First-principles data

## BN (boron nitride) (P63mc), (10-10) slab, wurtzite, 19.8 Å thick slab, relaxed 1×1 surface cell, cleaved across an interlayer spacing of 1.47 Å, both faces terminated by B and N
r²SCAN results
remark: may be a surface state
energy to raise an electron from the highest filled state to the vacuum level: 6.59 eV